Crystal; Symmetry; Method; Result
orthorhombic MgZn2HgSTe3; Amm2, No. 38; PBEsol; "density 5.623 g/cc; average nearest-neighbor distance 2.548 angstrom; length of lattice vector a 4.330 angstrom; lattice constant b 8.534 angstrom; cell length c 12.32 angstrom; average distance between Zn and its 4 nearest neighbours 2.573 angstrom"
triclinic CsKC2N10O4; P1, No. 1; HSE06; "density 2.241 g/cc; average nearest-neighbor distance 1.475 angstrom; length of lattice vector a 5.412 angstrom; lattice constant b 6.492 angstrom; cell length c 9.157 angstrom; average distance between K and its 8 nearest neighbours 3.074 angstrom"
monoclinic W2RuIr intermetallic; C2/m, No. 12; r2SCAN; "density 18.44 g/cc; average nearest-neighbor distance 2.710 angstrom; length of lattice vector a 8.919 angstrom; lattice constant b 5.578 angstrom; cell length c 6.537 angstrom; cell angle beta (conventional cell) 132.9 °"
tetragonal Zr6Co4AgAu intermetallic; I4/mmm, No. 139; r2SCAN; "density 8.770 g/cc; average nearest-neighbor distance 2.753 angstrom; length of lattice vector a 4.466 angstrom; cell length c 20.66 angstrom; average distance between Au and its 12 nearest neighbours 3.059 angstrom; average distance between Ag and its 12 nearest neighbours 3.059 angstrom"
Ir4Pb3Ge; Pmm2; r2SCAN; "density 15.28 g/cc; average nearest-neighbor distance 2.650 angstrom; length of lattice vector a 4.006 angstrom; lattice constant b 5.732 angstrom; cell length c 6.926 angstrom; average distance between Ge and its 6 nearest neighbours 2.591 angstrom"
SrPbTi6O14; Pm; r2SCAN; "density 4.974 g/cc; average nearest-neighbor distance 1.910 angstrom; length of lattice vector a 6.628 angstrom; lattice constant b 3.814 angstrom; cell length c 10.75 angstrom; cell angle beta (conventional cell) 98.00 °"
monoclinic Sc6Mn3Al2GaC3; C2/m, No. 12; r2SCAN; "density 4.321 g/cc; average nearest-neighbor distance 2.228 angstrom; length of lattice vector a 9.787 angstrom; lattice constant b 6.418 angstrom; cell length c 7.411 angstrom; cell angle beta (conventional cell) 101.1 °"
monoclinic FeCo4NiPd2 intermetallic; Cm, No. 8; r2SCAN; "density 9.638 g/cc; average nearest-neighbor distance 2.489 angstrom; length of lattice vector a 8.893 angstrom; lattice constant b 5.197 angstrom; cell length c 8.875 angstrom; cell angle beta (conventional cell) 108.9 °"
Cd2SiGeO6; R3; HSE06; "density 6.442 g/cc; average nearest-neighbor distance 1.890 angstrom; length of lattice vector a 5.000 angstrom; cell length c 15.05 angstrom; average distance between Si and its 6 nearest neighbours 1.809 angstrom; average distance between Ge and its 6 nearest neighbours 1.902 angstrom"
orthorhombic Sr4CrMoO8 (strontium chromium molybdenum oxide); Cmmm, No. 65; r2SCAN; "density 5.458 g/cc; average nearest-neighbor distance 2.109 angstrom; length of lattice vector a 5.461 angstrom; lattice constant b 12.67 angstrom; cell length c 5.511 angstrom; average distance between Mo and its 6 nearest neighbours 1.963 angstrom"
MoW3Te8; Pm; r²SCAN+D3(BJ); "density 8.874 g/cc; average nearest-neighbor distance 2.740 angstrom; length of lattice vector a 6.280 angstrom; lattice constant b 3.499 angstrom; cell length c 14.21 angstrom; cell angle beta (conventional cell) 90.75 °"
orthorhombic Ti3PdPt2Ge2Si; Amm2, No. 38; r2SCAN; "density 9.811 g/cc; average nearest-neighbor distance 2.545 angstrom; length of lattice vector a 3.730 angstrom; lattice constant b 11.27 angstrom; cell length c 6.550 angstrom; average distance between Pd and its 4 nearest neighbours 2.486 angstrom"
monoclinic Ti3AlGa intermetallic; Cm, No. 8; PBEsol; "density 5.051 g/cc; average nearest-neighbor distance 2.653 angstrom; average distance between Al and its 14 nearest neighbours 2.923 angstrom; average distance between Ga and its 14 nearest neighbours 2.930 angstrom"
orthorhombic HfTi3Pt6Ni6 intermetallic; Fmm2, No. 42; r2SCAN; "density 14.07 g/cc; average nearest-neighbor distance 2.621 angstrom; length of lattice vector a 7.506 angstrom; lattice constant b 7.656 angstrom; cell length c 15.16 angstrom; average distance between Ti and its 12 nearest neighbours 2.671 angstrom"
orthorhombic Ac4Cu2Ag2O4SeS3; Fmm2, No. 42; HSE06; "density 7.829 g/cc; average nearest-neighbor distance 2.443 angstrom; length of lattice vector a 8.212 angstrom; lattice constant b 8.360 angstrom; cell length c 18.41 angstrom; average distance between Cu and its 6 nearest neighbours 2.708 angstrom"
hexagonal ZrTi2N3 (zirconium titanium nitride); P-62c, No. 190; r2SCAN; "density 5.424 g/cc; average nearest-neighbor distance 2.053 angstrom; length of lattice vector a 5.265 angstrom; cell length c 5.841 angstrom; average distance between Ti and its 3 nearest neighbours 2.092 angstrom; average distance between Zr and its 3 nearest neighbours 2.208 angstrom"